Simulation summary

## a-InGaZnO<sub>4</sub> at a low density of 5.53 g/cm³, Ga atom (bonded to 4 O; 3.62 Å from the defect) at interstitial H (charge -1; as H on metal; nearest metals Zn at 1.6 Å, Zn at 1.7 Å, In at 3.2 Å, In at 3.4 Å and Zn at 3.4 Å)
DFT (r2SCAN) results
remark: such values missed their lab check; a learned potential made the glass; usually not the lowest form at this charge
⁷¹Ga NMR quadrupolar coupling parameter C_Q: 20.3 MHz
η (EFG): 0.41